Simulation summary

r2SCAN meta-GGA predicts that BaTiO$_{3}$ (space group P4mm, tetragonal) (tetragonal perovskite structure, shear on the (010) plane in the [101] direction, all other stress components relaxed) (remark: in r2SCAN the structure is unstable, or nearly so, even before it's strained; the structure may change to another form before the highest stress) has a Ti-O bond length (most elongated bond of this type) under a shear strain of 31.5% of 3.658 Å, a Ti-O bond length (most elongated bond of this type) under a shear strain of 35% of 3.785 Å and a Ti-O bond length (most elongated bond of this type) under a shear strain of 35.9% of 3.817 Å.